1. tetragonal IrNi₆Au in P4/mmm, no. 123: PET-OMat-S (machine-learned potential) average volume per atom 12.2 Å³ per atom
2. cubic K₃SeO₄F in P4̄3m, no. 215: DFT (r2SCAN) (remark: doubtful: two programs disagree under PBEsol) direction-averaged hole mass mh (harmonic mean) 5.339 m_0
3. WAlF6 in Fm-3m: AM05 density of states N(E) averaged over approximately EF ± 0.2 eV 1.767 states/eV per atom
4. Ti2CuAl in Pmmm: EAM (force field) (remark: doubtful: it relaxed to a cell whose proportions differ from the given one's by over 8%) minimum optical phonon frequency ω_min at the Γ point (imaginary modes negative) 55.01 1/cm
5. orthorhombic SrMgSi in Pnma, no. 62, +1% uniaxial strain along [100]: hybrid DFT (HSE06) average volume per atom 25.4 Å³ per atom
6. monoclinic Rh₂Pt₄In₇Sn in Pm, no. 6, -0.8% uniaxial strain along [100]: r2SCAN+SOC density of states N(E) averaged over approximately EF ± 0.4 eV 0.461 states/eV per atom
7. orthorhombic potassium niobate, at 7.5 GPa: TASK (remark: doubtful) direction-averaged hole mass mh (harmonic mean) 1.334 m_0
8. trigonal Ga₂BAs₂Sb in P3m1, no. 156: r2SCAN+D3(BJ) calculated band-gap energy 0.00 eV